Computed values

Compound  Symmetry  Case  Method  Remark  Result
monoclinic HfO2  P21/c  vacancy of Hf, charge +1, spin 1/2, about C1 symmetry, nucleus: O with 3 Hf at 2.08 to 2.19 Å and 1 O at 2.19 Å, 2.19 Å from the atom with the most spin  HSE06  a lower, rearranged state exists; the state is in doubt  isotropic ¹⁷O hyperfine coupling a -56.7 MHz; axial ¹⁷O hyperfine coupling b (A∥ = a + 2b) -48.8 MHz; quadrupole coupling eQVzz/h of ¹⁷O -5.34 MHz; field-gradient asymmetry η 0.43; net spin on the atom (in its Voronoi cell) 0.299 electrons; net s spin on the atom (in its PAW sphere) 0.009 electrons
an isolated pair of neutral Ca and Ru atoms  -  lowest electronic state found, relative to the separate atoms  scalar-relativistic LDA  not checked against measurements  interaction energy (2 Å apart) -2.967 eV
a-In-Zn-O (cation ratio In:Zn = 1:1)  -  O atom (bonded to 2 In and 1 Zn; 2.98 Å from the defect) at an O vacancy holding one H (charge +1; as H on metal; the missing O was bonded to 2 In and 1 Zn; nearest metals In at 2.0 Å, Zn at 2.1 Å, In at 2.2 Å, In at 3.1 Å and Zn at 3.7 Å)  LAK on r2SCAN geometries  such values missed their lab check; a learned potential made the glass; the sign means little, as η is near 1  quadrupole coupling C_Q of ¹⁷O -4.34 MHz
Zn-O bond-breaking step in the etching of In, Ga, Zn or Sn oxide (e.g. IGZO or ITO, modeled by the Zn(OH)(H2O)2-OGa(OH)2(H2O) cluster) by aqueous OH⁻  -  microsolvated by 3 additional H2O, c(etchant) = 1 mol/L, bond hydrolysis  ωB97M-V/SMD//B3LYP-D4  this method missed its lab check; the metal has fewer neighbors than in many solids, so may react far more easily than its film; the metal may hold too few waters; ωB97M-V's barriers on metals are below measured ones; forms with a further bridge, which can be much lower, were left out  gas-phase electronic part of the Gibbs energy barrier at 25 °C 48.9 kJ/mol; continuum solvation part of the Gibbs energy barrier at 25 °C -15.8 kJ/mol; zero-point part of the Gibbs energy barrier at 25 °C -5.5 kJ/mol; thermal enthalpy part of the Gibbs energy barrier at 25 °C -0.4 kJ/mol; entropic (-TΔS) part of the Gibbs energy barrier at 25 °C 0.5 kJ/mol